DFT results

TPSSh predicts that ordered GaSb0.75As0.25 (space group Amm2) (remark: doubtful: it includes the strain energy of another functional's geometry) has an energy relative to the composition-weighted average of GaAs and GaSb in their P42/mnm forms of 21.62 meV atom⁻¹.